## monoclinic (P21/c) ZrO2 with Be on 9.38% of the cation sites and compensating vacancies on 4.69% of the O sites, stress-free, one quasi-random Zr29Be3O61 cell
r²SCAN results
remark: not checked against measurements; a more distorted form of the stress-free polar phase is lower
energy relative to the polar orthorhombic Pca2_1 phase: -65.7 meV per formula unit

## the reaction BHBr* → BH* + Br* on Mo(321)
optB88-vdW//rev-vdW-DF2 results
remark: the same calculation in rev-vdW-DF2 missed its lab check
Ea from the adsorbed reactant: 0.11 eV

## magnesium-doped ZnO, hexagonal BN-like polymorph with planarity enforced, 33.3% cation-site doping, +1% biaxial strain relative to the wurtzite phase's (0001) plane, one Zn32Mg16O48 SQS cell
r2SCAN+rVV10 results
Zn effective coordination number: 3.5
average length of bonds to Zn: 1.913 Å
Mg effective coordination number: 4.0
average length of bonds to Mg: 1.939 Å
O effective coordination number: 3.6
average length of bonds to O: 1.922 Å

## a-In–Ga–Zn–O with cation ratio In:Ga:Zn = 5:1:3, O atom (bonded to 2 In and 1 Ga; 1.57 Å from the defect) at interstitial H (charge -1; as a hydroxyl; nearest metals Zn at 2.5 Å, Zn at 2.6 Å, Zn at 2.6 Å, In at 2.9 Å and In at 2.9 Å)
LAK on r2SCAN geometries results
remark: such values missed their lab check; a learned potential made the glass; metals trap two of the electrons, and in HSE06 such forms are almost never as stable as charge +1; includes a lasting rearrangement of the glass; the sign means little, as η is near 1
¹⁷O quadrupolar coupling constant C_Q: -3.25 MHz

## amorphous In-Zn oxide (In:Zn = 2:1), In atom (neighbours O at 2.08, 2.15, 2.18, 2.22, 2.29 and 2.34 Å; nearest metal In at 3.23 Å; 3.3 Å from the defect) at an O vacancy (charge +2; the missing O was bonded to 3 In and 1 Zn; nearest metals Zn at 1.9 Å, In at 2.1 Å, In at 2.4 Å, In at 2.9 Å and In at 3.3 Å)
HSE06 on r2SCAN geometries results
remark: such values missed their lab check, which had only other elements; a learned potential made the glass; includes a lasting rearrangement of the glass
nuclear quadrupole interaction constant C_Q(¹¹⁵In): -223 MHz
quadrupolar asymmetry parameter ηQ: 0.68

## beta-Ga2O3 (C2/m) containing 3.2×10²¹ silicon atoms per cubic centimeter in place of 8.33% of its gallium atoms, dopants: neutral and periodic, site neighbors: 4 O, lattice: undoped r2SCAN, SOC: off
LAK on r2SCAN geometries results
remark: not checked against measurements
relative band velocity at EF (doped/undoped, with the dopant-array band-folding correction): 0.98
spectral weight retained by the unfolded band at EF: 95 %
fraction of the band's weight on silicon at the Fermi surface: 1.6 %
site-projected band weight at the Fermi surface (replaced atom, before doping): 3.8 %

## Hf(N(CH3)2)* on Hf/N-terminated HfN(100)
rev-vdW-DF2 results
remark: this method missed its lab check; the program warned about an electronic state
energy of formation from Hf(s), CH4(g), NH3(g) and H2(g): 1.98 eV

## dissociation of Al(N(CH3)2)Br2* into Al(N(CH3)2)Br* and Br* on Al-terminated Al3Ti(110)
RPBE//rev-vdW-DF2 results
Ea from the adsorbed reactant: 0.13 eV
transition-state level on the energy profile, with the gas-phase reactant as zero: -1.19 eV

## Zr5Ni4Al (No. 83), r2SCAN-optimized geometry
r²SCAN results
ballistic-limit conductance per cross-sectional area, current crossing the (001) plane: 0.463 ×10¹⁵ S/m²
ballistic-limit conductance per cross-sectional area, current crossing the (100) plane: 0.300 ×10¹⁵ S/m²
ballistic-limit conductance per cross-sectional area, current crossing the (110) plane: 0.305 ×10¹⁵ S/m²
ballistic-limit conductance per cross-sectional area, current crossing the (101) plane: 0.446 ×10¹⁵ S/m²
ballistic-limit conductance per cross-sectional area, current crossing the (111) plane: 0.432 ×10¹⁵ S/m²

## MgCp2 adsorbed on Si0.5Ge0.5(100)-(2×1), with one Cl on each dimer atom, coverage 0.82 per nm², reacted: MgC10H10Cl (with Cl from the surface, on Cl and Si), 3 Mg-C and 1 C-H bonds opened and 1 C-H bond formed
rev-vdW-DF2//r2SCAN+rVV10 results
remark: not checked against measurements; one random arrangement of the alloy; other products may be lower
reactive adsorption energy from the gas (negative if exothermic): -0.58 eV

## amorphous InGaZnO4 quenched at 270 K/ps, Ga atom (bonded to 4 O; 3.45 Å from the defect) at interstitial H (charge +1; as a hydroxyl; nearest metals Ga at 2.4 Å, Zn at 2.4 Å, Zn at 2.6 Å, Zn at 2.9 Å and Zn at 3.2 Å)
r²SCAN results
remark: not checked against measurements; a learned potential made the glass; without the cell's charged background, about 0.2 eV higher per unit of positive charge; with the core hole its sign may differ
ΔEB(Ga 1s, initial state) with respect to the pristine-film Ga average: -0.12 eV
initial-state Ga 1s core-level shift (CLS) from the same atom's binding energy in the pristine structure: 0.08 eV

## Ru(0001) surface with a 1/4 ML p(2×2) oxygen adlayer in hcp hollow sites, Si atom (in HISi; bonded to H and I, and to O and Ru of the surface) of reacted SiH2I2 (split into HISi (on O and Ru), H (on Ru) and I (on Ru)), coverage = 0.99/nm2
r2SCAN+rVV10 results
remark: other products may be lower
bond distance R(Si–H): 1.49 Å
bond distance R(Si–I): 2.63 Å
Si–O(surf) bond length: 1.62 Å
Si–Ru(surf) bond length: 2.38 Å
z coordinate relative to the highest non-hydrogen atom of the slab without adsorbate: 0.9 Å

## HfO2 (No. 29), Ar_i
r2SCAN with HSE06 band edges results
remark: the carriers may be the host's own; a lower state may be missing; a charge may not be stable; the host's gap may be too narrow; the carriers probably lie mostly on the host's atoms
E(0/-1) - E_VBM: 4.99 eV
E_CBM - E(0/-1): 1.10 eV
E(-1/-2) - E_VBM: 5.02 eV
E_CBM - E(-1/-2): 1.06 eV

## amorphous In-Zn-O with In:Zn = 1:1, O atom (of a hydroxyl; neighbours Zn at 2.14 Å (which has 4 O), In at 2.19 Å (5 O), In at 2.23 Å (6 O); H at 1.022 Å; 1.02 Å from the defect) at interstitial H (charge -1; as a hydroxyl; nearest metals Zn at 2.5 Å, In at 2.6 Å, In at 2.7 Å, Zn at 2.8 Å and In at 2.8 Å)
LAK ΔSCF on r2SCAN geometries results
remark: a learned potential made the glass; it may ionize in a larger cell; metals trap two of the electrons, and in HSE06 such forms are almost never as stable as charge +1; includes a lasting rearrangement of the glass; without the cell's charged background, about 0.2 eV higher per unit of positive charge
O 1s binding energy relative to the average for oxygen in the defect-free film: 1.02 eV

## fivefold-coordinated site on the α-AlF3 (01-12) surface, reaction Al(py)2* + 3 F* → Al vacancy + AlF3(py)2(g) (py = pyridine) at a top Al atom (originally bonded to 5 F), 1.92 nm² supercell
HSE06-D3(BJ)//r2SCAN+rVV10 results
remark: not checked against measurements; a state may be metastable
E_des of the etch product: 3.85 eV

## an O vacancy near the interface of amorphous HfO2 on amorphous InGaZn4O7, 1.8 Å into the amorphous InGaZn4O7 from interface 1, at a site bonded to 1 Ga + 1 In + 2 Zn
r²SCAN results
remark: one site in one model; shallow levels aren't counted; a lower structure may be missing
charge state stable throughout the band gap of amorphous InGaZn4O7: 2 e